[r²SCAN ΔSCF on r²SCAN+rVV10 geometries] α-cristobalite SiO2(101) with 4.9 single silanols per nm², C atom (in C2H5S; bonded to 3 H and C) of the adsorbed product of the step OH* + EtSH → SEt* + H2O, coverage 0.61 per nm² (remark: not checked against measurements; the product may have lower forms): C 1s core-level shift vs. C bonded to 3 H and C in gaseous EtSH = -0.48 eV, initial-state part of the C 1s shift (relative to C bonded to 3 H and C in gaseous EtSH) = 0.35 eV, final-state (screening) part of the C 1s shift (relative to C bonded to 3 H and C in gaseous EtSH) = -0.83 eV